First-principles data

crystal; space group; case; functional; remark; result
TiW2(110) slab; #139; 11.1 Å film; LDA; doubtful: it includes the strain energy of another functional's geometry; surface energy per unit area 2.98 J/m^2
CmAs; Fm-3m; (001) surface, 11.6 Å film; LDA; -; "electronic density of states near the Fermi level (within about 0.2 eV) 2.336 states/eV per atom; spin polarization near EF 3.32 %; largest atomic spin magnetic moment 6.637 μB"
MgPbSnS3(11-20) slab; #156; 5.9 Å film; HSE06; -; theoretical minimum direct band gap 0.854 eV
SrZn2Sn2(100) slab; #11; 18.7 Å film; HSE06; -; WF 3.59 eV
CsLiCl2; #129; Se_Cl defect (6-fold site), 1 in 16; PBEsol+D3(BJ); -; "net spin magnetization integrated over the cell 1 μB; largest atomic spin magnetic moment 0.881 μB"
Al3GaS6; #8; -; HSE06; doubtful: it includes the strain energy of another functional's geometry; mixing energy relative to Ga2S3 and Al2S3 in the I41md structure 1.187 meV per atom
Pd5Cu2Sb; I4/mmm; -; r2SCAN+SOC; doubtful: it includes the strain energy of another functional's geometry; E_f -0.27 eV atom⁻¹
PtSi2; #225; Zn_Pt defect, 1 in 16; PET-OMat-S (machine-learned potential); -; substitution energy 2.74 eV
SrCa11; P4/mmm; neutral Ca vacancy (site 2 of 5), 24-atom cell, Sr-rich; PET-OMat-S (machine-learned potential); -; E_form 1.01 eV
Nb2Cu; -; (001)-oriented film, about 9 Å thick, with Cr for the outermost Nb; PBEsol; -; WF 3.95 eV
Mg2YAs2(11-20) slab; #164; 10.7 Å film; BEEF-vdW; doubtful: it includes the strain energy of another functional's geometry; surface energy per unit area 0.84 J/m^2
Ga3Al4As6Sb; #44; Al_i⁰ defect, 28-atom cell, from the pure elements; HSE06; doubtful: it includes the strain energy of another functional's geometry; E_form 3.20 eV
Ba3Au2In7; #12; -; HSE12s; -; electronic density of states near the Fermi level (within about 0.4 eV) 0.404 states/eV per atom
Pt2AgB(100) slab; #11; 11.2 Å film; HSEsol; -; electronic density of states near the Fermi level (within about 0.2 eV) 0.243 states/eV per atom
Sc3NiAl3Si2(10-10) slab; #189; 5.7 Å film; r²SCAN; -; surface energy per unit area 1.50 J/m^2
Li5CuO4; #12; -; PBEsol+U+D3(BJ); doubtful; hole effective mass mh* harmonically averaged over directions 3.111 m_e
Ti3ZnN; #221; B_i⁰ defect, 35-atom cell, from the pure elements; PET-MAD-S 1.6 (machine-learned potential); -; E_form -0.05 eV
Co2WSi2(100) slab; #139; 5.3 Å film; MACE-MPA-0 (machine-learned potential); -; surface energy per unit area 2.30 J/m^2
SrCaSn(110) slab; #216; 16.3 Å film; HSE06; -; theoretical minimum direct band gap 0.867 eV
MgRuAs; #129; Vac_Mg⁰ defect, 24-atom cell, from the pure elements; PBEsol; -; E_form 0.89 eV
Ta2NbRu(110) slab; #225; 11.3 Å film; HSE06; -; WF 4.54 eV
MgZrPtAg; #216; Ti_Zr defect, 1 in 8; PET-OMat-S (machine-learned potential); -; substitution energy 0.41 eV
Zr4CuAs(101) slab; #124; 6.2 Å film; r2SCAN+SOC; -; WF 3.48 eV
PdNiIn3(11-20) slab; #164; 8.9 Å film; rMS-RPBEl; -; theoretical band-gap energy 0.00 eV